Calculated properties

crystal; symmetry; system; functional; volume [Å³ per atom]
In4SeS3; P-3m1; (0001)-plane biaxial strain: +2%; r²SCAN+D3(BJ); 27.9
InGaAs2; Pmn21; -; PBEsol; 25.3